We ran r2SCAN on the V_O[0] defect in zinc ruthenium oxide ZnRu4O10 [P4_2/mnm] (oxygen chemical potential at its upper limit) and found that its E_f is 2.99 eV.

We ran r2SCAN on a neutral Sr vacancy in Sr7Au3 [P63mc] (Sr-rich) and found that its E_f is 1.11 eV.

When a neutral Ag vacancy in Ag2O3 [Fdd2] (Ag-rich) is calculated with r2SCAN, the E_f is 2.95 eV.

We ran r2SCAN on the V_N[0] defect in titanium aluminum nitride Ti3AlN [Cmcm] (nitrogen chemical potential at its upper limit) and found that its E_f is 4.89 eV.

We ran r2SCAN on the V_Co[0] defect in Fe-Co-Al compound Fe4CoAl5 [P4/mmm] (cobalt chemical potential at its upper limit) and found that its E_f is 1.49 eV.

We ran r2SCAN on the V_N[0] defect in lithium titanium nitride Li2TiN2 [P-3m1] (nitrogen chemical potential at its upper limit) and found that its E_f is 3.12 eV.

When the V_O[0] defect in double perovskite barium magnesium tungstate (oxygen chemical potential at its upper limit) is calculated with r2SCAN, the E_f is 6.61 eV.

When the V_N[0] defect in hafnium titanium nitride HfTi2N2 [Immm] (nitrogen chemical potential at its upper limit) is calculated with r2SCAN, the E_f is 4.44 eV.

When the V_Ni[0] defect in ZnNiSi2O6 [Pbca] (nickel chemical potential at its upper limit) is calculated with r2SCAN+U, the E_f is 5.64 eV.

We ran r2SCAN on the V_Co[0] defect in Cr-Co-Pt compound CrCoPt2 [P4/mmm] (cobalt chemical potential at its upper limit) and found that its E_f is 0.97 eV.

When the v_V[0] defect in orthorhombic CaVO3 (vanadium chemical potential at its upper limit) is calculated with r2SCAN+U, the E_f is 5.05 eV.

We ran r2SCAN+rVV10 on a neutral Ag vacancy in Ag2CuSbTe4 [I-42m] (Ag-rich) and found that its E_f is 0.31 eV.

When the V_Se[0] defect in CsTeSe3 [P2_1/c] (selenium chemical potential at its upper limit) is calculated with r2SCAN+rVV10, the E_f is 0.64 eV.

When the V_Os[0] defect in C14 HoOs2 (osmium chemical potential at its upper limit) is calculated with r2SCAN, the E_f is 1.94 eV.

When a neutral Ni vacancy in NiGaSn [F-43m] (Ni-rich) is calculated with r2SCAN, the E_f is 0.91 eV.

We ran r2SCAN on a neutral O vacancy in K2Zr(BO3)2 [R-3m] (O-rich) and found that its E_f is 6.71 eV.